| Compound | Space group | System | Method | Result |
|---|---|---|---|---|
| cubic Li3Pb | Fm-3m | at 3 GPa | DFT (LDA) | calculated energy gap 0.0 eV |
| rhombohedral ordered GeS1.5Se0.25Te0.25 | R3m | - | PET-OMat-S (machine-learned potential) | ΔE_f -0.1 eV per atom |
| monoclinic Ga2O3 | - | biaxially strained by -4.5% in the (001) plane | PET-OMAD-S (machine-learned potential) | E_strain 38.27 meV/atom; mean in-plane normal stress in the tension-positive convention -11.50 GPa |
| tetragonal WRuNi2 | P4/mmm | - | PET-OMat-S (machine-learned potential) | shear modulus (VRH average) 108.2 GPa; VRH Young's modulus 283.4 GPa; elastic tensor component C11 353.0 GPa; elastic tensor component C12 233.6 GPa; elastic tensor component C13 181.7 GPa; elastic tensor component C33 338.0 GPa |
| monoclinic ordered In0.75Ga0.25Te0.25S0.75 | Pm | biaxially strained by +0.5% in the (001) plane | DFT (r2SCAN) | maximum first-shell Ga–neighbour separation r_max 2.701 Å; strain along the (001) plane normal -0.166 % |
| tetragonal CuTlGeS4 | I-4 | - | DFT (LDA) | electron effective mass m* 0.13 m0 |
| trigonal TaNi2P2 | P-3m1 | - | MACE-MPA-0 (machine-learned potential) | bulk modulus B 156 GPa |
| rhombohedral CdGaSbTe | R3m | - | DFT (PBEsol) | shear modulus (VRH average) 21.65 GPa; VRH Young's modulus 56.21 GPa; elastic tensor component C11 77.45 GPa; elastic tensor component C12 30.43 GPa; elastic tensor component C13 28.03 GPa; elastic tensor component C33 91.26 GPa |